Simulation summary

Within RS-DDH, Cd5OSe4 in I-4m2 is found to have a calculated lowest direct bandgap of 1.207 eV.